Calculated properties

crystal & case & theory & remark & log10 of the relative uptake rate on Ru(0001) versus HfO$_2$ at 150 °C & log10 of the relative uptake rate on Ru(0001) versus HfO$_2$ at 250 °C & log10 of the relative uptake rate on Ru(0001) versus HfO$_2$ at 350 °C \\
\hline
bare ruthenium(0001) versus amorphous HfO$_2$, OH coverage 6.7 nm⁻² & initial uptake of bis(2,4-dimethylpentadienyl)ruthenium with no inhibitor, precursor pressure of 10 Pa & transition-state theory on rev-vdW-DF2//r2SCAN+rVV10 (no better than guessing on published processes) & this method missed its lab check on sticking probabilities; first steps on ideal surfaces, not a film's selectivity; one patch of a glass that a learned potential made; this approach missed its lab check on selectivity; uptake on HfO2 is rough; uptake on Ru(0001) may be too high & 9.3 & 8.6 & 8.0 \\